r2SCAN+rVV10 gives C10H16ClNO (P21) an elastic constant (C11) of 19.5 GPa, an elastic constant (C12) of 9.6 GPa, an elastic constant (C13) of 7.0 GPa, an elastic constant (C22) of 14.6 GPa, an elastic constant (C23) of 9.1 GPa and an elastic constant (C33) of 21.0 GPa. r2SCAN + SOC predicts that C3H7ClN8 (P-1) has a valence spin splitting of 0.00 meV, a valence spin splitting coefficient α of 0.00 eV Å, a conduction spin splitting of 0.00 meV and a conduction spin splitting coefficient α of 0.00 eV Å. r²SCAN predicts that TbMoB₄ (Pbam, orthorhombic) (remark: 4f levels left out) has a calculated band gap of 0.27 eV. r²SCAN gives Cu7Ag (Cmmm) (remark: metallic, and in good metals electrons carry most of the heat) a bulk over shear modulus of 3.22, a longitudinal sound speed of 4.79 km/s, a transverse sound speed of 2.25 km/s, a mean sound speed of 2.53 km/s, a Debye temperature of 327 K and a minimum lattice thermal conductivity of 0.97 W/(m K). r2SCAN+rVV10 predicts that C₁₄H₂₁NO₄ (P1̄, triclinic) has a mean electron effective mass of 17.00 m_e. r²SCAN predicts that Ba8Sn2Bi (C2/m) has a shear modulus of 9.4 GPa, a Young's modulus of 23.7 GPa, a Poisson ratio of 0.26, a density of 4.80 g/cm³, a hydrostatic bulk modulus of 16.0 GPa and a universal anisotropy index of 0.61. r²SCAN gives La₂ReO₅ (I4/m, tetragonal) a field gradient Vzz (La) of 5.20 ×10²¹ V/m², a field gradient's asymmetry (La) of 0.72, a quadrupole coupling size (La) of 25.9 MHz, a highest NQR line (La) of 5.24 MHz, a field gradient Vzz (Re) of 51.4 ×10²¹ V/m² and a field gradient's asymmetry (Re) of 0.00. r²SCAN predicts that Sc₆In₂BO (Fm3̄m, cubic) has an interband ε2 (3 eV) of 8.9 and an interband ε2 (5 eV) of 9.2. r²SCAN predicts that TaRhPtCu (I4̄m2, tetragonal) has a resistivity times mean free path along worst axis of 16.3 ×10⁻¹⁶ Ω m². r²SCAN predicts that CuMnScSe₃ (P2₁/m, monoclinic) has a gap slope with pressure of -21.4 meV/GPa, a calculated gap slope with log volume of 1.34 eV, a calculated least direct gap slope with log volume of 1.34 eV, a log moment slope with log volume of 0.08 and a hydrostatic bulk modulus of 62.7 GPa. r2SCAN+rVV10 predicts that Np2O3Cl4 (P-1) has a mean electron effective mass of 4.80 m_e. r²SCAN predicts that BaPdAl₃ (I4mm, tetragonal) has a unscreened plasma energy of free electrons of 4.85 eV, a least unscreened plasma energy over polarisations of 4.36 eV, a lowest plasmon of 11.73 eV, a plasmonic quality −ε1/ε2 at 633 nm of 0.78, a sunlight absorbed by an opaque piece of 36 % and a daylight through a 10 nm film of 33 %. r2SCAN+rVV10 predicts that ordered NiTe₁.₅Se₀.₅ (C2/m, monoclinic) has a states at Fermi level with spin-orbit coupling of 0.51 per eV per atom. r²SCAN gives Ag₂CuGaF₆ (P2₁/c, monoclinic) an electrons per atom (filled shells, Ag 4d) of 10, a band centre from the Fermi level (filled shells, Ag 4d) of -3.25 eV, an electrons per atom (filled shells, Cu 3d) of 9.8, a band centre from the Fermi level (filled shells, Cu 3d) of -0.83 eV, an electrons per atom (filled shells, Ga 4s) of 0.4 and a band centre from the Fermi level (filled shells, Ga 4s) of -9.76 eV. r²SCAN predicts that CaMgAuAl (C2/m, monoclinic) has an absorption of a small sphere in water (400 to 700 nm) of 19 μm²/μm³ and an absorption of a small sphere in water (700 to 1350 nm) of 5.4 μm²/μm³. r²SCAN gives LuRhGe (Pnma, orthorhombic) an electrons per atom (filled shells, Ge 4s) of 1.3, a band centre from the Fermi level (filled shells, Ge 4s) of -9.38 eV, an electrons per atom (filled shells, Ge 4p) of 2.9 and a band centre from the Fermi level (filled shells, Ge 4p) of -3.38 eV. r²SCAN predicts that VFe₄ (I4/m, tetragonal) has a mean Bader charge (V) of 0.83 e and a mean Bader charge (Fe) of -0.21 e. r2SCAN+rVV10 gives the 119Sn Mössbauer spectrum of CsKSnTe2Se (P-1) an isomer shift against CaSnO3 or SnO2 (Sn) of 1.70 mm/s, a quadrupole splitting (Sn) of -1.09 mm/s, a field gradient Vzz (Sn) of 11.9 ×10²¹ V/m² and a field gradient's asymmetry (Sn) of 0.81. r²SCAN predicts that Mg₆GaBi (Amm2, orthorhombic) has an interband ε2 (0.5 eV) of 114, an interband ε2 (0.75 eV) of 103, an interband ε2 (1 eV) of 82, an interband ε2 (1.25 eV) of 56, an interband ε2 (1.5 eV) of 42 and an interband ε2 (2 eV) of 23. r2SCAN+rVV10 gives Rh₃Te₈ (R3̄, rhombohedral) a mean Bader charge (Rh) of -0.19 e and a mean Bader charge (Te) of 0.07 e. r²SCAN gives AgAsF6 (Fm-3m) a mean electron effective mass of 0.59 m_e. r²SCAN predicts that SrCuW2O8 (P-1) has a calculated least direct gap of 1.68 eV and a calculated band gap with spin-orbit coupling of 1.50 eV. r²SCAN gives ordered RhSb₀.₅As₀.₅ (Pmn2₁, orthorhombic) a calculated band gap of 0.00 eV. r²SCAN predicts that Sr₂PtCu₃Sn₄ (P4̄m2, tetragonal) has a reflectance (450 nm) of 42 %, a reflectance (550 nm) of 51 %, a reflectance (633 nm) of 64 % and a reflectance (650 nm) of 65 %.